First-principles data

With rev-vdW-DF2 on r²SCAN+rVV10 geometries, we obtain for one Ta atom on free-standing pristine monolayer 1H-MoS2, at 4% biaxial tension (remark: not checked against measurements; a trap on the path costs more to leave; the highest hop lies on one face, not in the crossing; assumes that the spin changes freely) an out-of-plane migration barrier through the layer from the landing site of 1.18 eV.

Calculations on an O atom (bonded to 1 Ga and 2 Zn; 2.82 Å from the defect) at an O vacancy holding one H (charge -1; as H on metal; the missing O was bonded to 3 Ga; nearest metals Ga at 1.5 Å, Ga at 1.9 Å, Ga at 2.0 Å, Zn at 2.5 Å and Zn at 3.4 Å) in amorphous Ga-Zn mixed oxide with a molar Ga-to-Zn ratio of 1:2 with HSE06 on r²SCAN geometries (remark: such values missed their lab check; a learned potential made the glass; it may ionize in a larger cell; metals trap two of the electrons, and in HSE06 such forms are almost never as stable as charge +1) yield a ¹⁷O quadrupolar coupling constant C_Q of 4.30 MHz.

With HSE06 on r²SCAN geometries, we obtain for an H atom (of a hydroxyl; nearest O at 0.963 and 2.13 Å; its O has Ga at 2.03 Å (which has 5 O), In at 2.22 Å (6 O), In at 2.23 Å (5 O)) at interstitial H (charge +1; as a hydroxyl; nearest metals Zn at 2.4 Å, Ga at 2.5 Å, Ga at 2.5 Å, In at 2.7 Å and In at 2.8 Å) in a-In–Ga–Zn–O with cation ratio In:Ga:Zn = 1:4:1 (remark: such values missed their lab check, which had only other elements; a learned potential made the glass) a ²H C_Q of 0.306 MHz and an electric field gradient asymmetry parameter of 0.03.

With one-shot HSE06 on r²SCAN+rVV10 orbitals and geometries, we obtain for a free-standing (101) film of 6 cation layers cut from tetragonal (P42/nmc) Hf0.5Zr0.5O2 (indexed on a 3.6 × 3.6 × 5.2 Å cell, Hf and Zr in alternate planes, with 2 H2O taken up on each face, doped with 2 Y for Hf and 1 O vacancy per 45 Å² cell, dopants in the middle layers) (remark: not checked against measurements; sensitive to the arrangement of H; the k-mesh can miss a band edge) an I$_P$ at the higher-vacuum-level face (pre-doping) of 7.67 eV, an ionisation potential at the surface with the lower vacuum level before doping of 7.12 eV, an electron affinity at the face with the higher vacuum level before doping of 2.19 eV, an E$_A$ at the face with the lower vacuum level prior to doping of 1.64 eV and a computed electronic band gap (counting any surface states) of 5.49 eV.